DFT results

At the CHGNet 0.3.0 (machine-learned potential) level, Ni3Co3Ga2 (No. 47) (+3.6% equibiaxial strain in (001)) shows a strain energy of 6.087 meV per atom and a direction-averaged in-plane stress σ_ip (positive for tension) of 2.350 GPa.
At the DFT-HSE06 level, Tl5HF4 (C2/m) shows a calculated energy gap of 1.5 eV.
At the DFT-PBEsol level, KRuO3 (No. 148) ((0001) biaxial strain, ε_∥ = +4.5%, ε_⊥ = 0) shows a strain energy of 51.43 meV per atom and a direction-averaged in-plane stress σ_ip (positive for tension) of 12.36 GPa.
According to SevenNet-l3i5 (machine-learned potential), Nb3Fe2Ni (I4/mmm) has an average volume per atom of 15 Å^3/atom.
At the DFT-PBEsol level, LaCN2Cl (P21/m) (-1.2% biaxial strain in the (001) plane) (remark: doubtful) shows a directional harmonic mean hole mass ⟨1/m_h*⟩⁻¹ of 0.867 m_0.
At the DFT-PBEsol level, CrMg6 (Fm-3m) (remark: not the ground state) shows an incompressibility of 38 GPa.
At the WC level, TiSiC2 (No. 186) shows an average volume per atom of 12 Å^3/atom.
According to PBEsol+D3, SrCu2GeS4 (No. 121) (remark: doubtful: it includes the strain energy of another functional's geometry) has a ΔE_f of -0.9 eV/atom.